Simulation summary

Cu2CrNb2O8 (C2/c) was studied in PBE+U, where its lattice constant a equals 19.47 Å, its lattice constant b equals 5.815 Å, its lattice constant c equals 5.253 Å and its β of the conventional cell equals 90.90 °.
Within PBE, a free-standing 2D crystal of vanadium pentoxide is found to have a lattice constant a of 3.584 Å, a lattice constant b of 11.29 Å, a mean distance to the nearest neighbour of 1.697 Å, a height between the outermost atoms of 4.470 Å, a shortest distance from V to its first shell of neighbours of 1.574 Å and a longest distance from V to its first shell of neighbours of 1.574 Å.
Within PBEsol, MgZnGeO4 (Imma) is found to have a lattice constant a of 5.874 Å, a lattice constant b of 5.893 Å, a lattice constant c of 8.564 Å, a density of 5.071 g/cm³, a mean distance to the nearest neighbour of 1.937 Å and a shortest distance from O to its first shell of neighbours of 1.871 Å.
Within PBEsol, InGaAsSb (R3m) (+0.75% uniaxial strain along [11-20]) is found to have a lattice constant a of 4.313 Å, a lattice constant c of 21.09 Å, a density of 5.561 g/cm³, a mean distance to the nearest neighbour of 2.548 Å, a shortest distance from Sb to its first shell of neighbours of 2.644 Å and a longest distance from Sb to its first shell of neighbours of 2.823 Å.